{"compound": "Ru2PrP2", "space_group": "I4/mmm", "method": "r²SCAN", "bulk elastic modulus [GPa]": 122}
{"compound": "Ru4NaKAs4", "space_group": "P4/mmm", "method": "r²SCAN", "bulk elastic modulus [GPa]": 63}
{"compound": "LiB6S3", "space_group": "R-3", "method": "PBE", "bulk elastic modulus [GPa]": 85}
{"compound": "BaPt3Al4", "space_group": "P4/mmm", "method": "r²SCAN", "bulk elastic modulus [GPa]": 75}